Calculated properties

At the r2SCAN level, Be₂ZnBaO₄ [P-62c, hexagonal] shows a density of 4.90 g/cm³, an energy above competing phases of 41 meV/atom and a cohesive energy of 5.39 eV/atom. At the r2SCAN level, Sn₆Mn₆Lu [P6/mmm, hexagonal] shows a formation energy of -0.16 eV per atom. At the r2SCAN+rVV10 level, the (0001) surface of Bi₂Sb₂Te₃Se₃ [R3m, rhombohedral] shows a surface energy of 0.17 J/m². According to r2SCAN, PbNi₂Sc₂ [Cmmm, orthorhombic] has a density of 7.68 g/cm³, an energy above competing phases of 10 meV/atom, a cohesive energy of 4.53 eV/atom and a states at Fermi level of 0.62 per eV per atom. At the r2SCAN level, the (001) surface of SnAgYSb [P4/nmm, tetragonal] shows a surface energy of 0.89 J/m². At the r2SCAN level, the (100) surface of Ti₂N [Fd-3m, cubic] shows a surface energy of 1.74 J/m². At the the study of a defect (r2SCAN+rVV10, against HSE06's band edges) level, a scandium dopant on an antimony site (ScSb) in SbN₉ [P-1, triclinic] shows a defect's formation energy in mid-gap, under the growth that favours it of -0.72 eV. At the r2SCAN, against HSE06's band edges level, gallium at an interstitial site (Gaᵢ) in SnGe₂O₆ [C2/c, monoclinic] shows a defect's deepest level, from the nearer band edge of 1.74 eV. According to r2SCAN, TbLiSe₂ [R-3m, rhombohedral] has a bulk modulus of 44 GPa. According to r2SCAN+rVV10, InSbTe [Pnma, orthorhombic] has a volume of 33.4 Å³ per atom. At the r2SCAN+rVV10 level, Fe4AlGe [P3m1] shows a volume of 12.1 Å³ per atom. At the RPBE level, the (131) surface of YGe₃ [Cmcm, orthorhombic] shows an adsorption energy of O by RPBE of -0.972 eV. At the r2SCAN level, Sr₂Na₃SbO₆ [Fddd, orthorhombic] shows a volume of 14.4 Å³ per atom. According to r2SCAN+rVV10, the (111) surface of BiSm₃O₆ [Ia-3, cubic] (remark: 4f levels left out) has a semilocal ionisation energy of 4.84 eV and a semilocal electron affinity of 2.07 eV. At the r2SCAN level, KDy3S4 [P63/mmc] shows a volume of 23.1 Å³ per atom. At the HSE06 level, CdMg₂TeO₆ [R3, rhombohedral] shows a volume of 11.4 Å³ per atom. At the r2SCAN level, Pt₅Rh₂ [C2/m, monoclinic] shows a density of 18.76 g/cm³, an energy above competing phases of 4 meV/atom, a cohesive energy of 5.61 eV/atom and a states at Fermi level of 1.23 per eV per atom. At the r2SCAN level, interstitial Si in Li5Sr2Pd5 [Pmmm] (remark: with one Li atom pushed out of its site) shows a volume that one added Si atom takes up of 7.3 Å³. According to r2SCAN, VCr2Si [P42/mmc] has a bulk modulus of 248 GPa. At the r2SCAN level, Fe₅SiB₂ [I4/mcm, tetragonal] shows a formation energy of -0.27 eV per atom. According to r2SCAN, the (310) surface of B2 TiRu [Pm-3m] has a surface energy of 3.08 J/m². According to r2SCAN, SrNiZn [Pnma] has a formation energy of -0.09 eV per atom. According to r2SCAN, Ni₂LaSi [Cmcm, orthorhombic] has a bulk modulus of 112 GPa. According to the study of a defect (r2SCAN, against HSE06's band edges, with one trapped carrier's self-interaction removed), Zr on Ta's site in ferroelectric LiTaO3 [R3c] has a defect's formation energy in mid-gap, under the growth that favours it of 0.35 eV.